{"formula": "W6YP4Cl4", "sg": "P-1, #2", "case": "-0.8% uniaxial strain along [010]", "xc": "GGA-PBE", "computed band gap [eV]": 0.00}
{"formula": "CdO (cadmium oxide)", "sg": "P4/nmm, #129", "case": "on the lattice of SnO", "xc": "rVV10", "N(E) within ~0.2 eV of EF [states/eV per atom]": 0.624}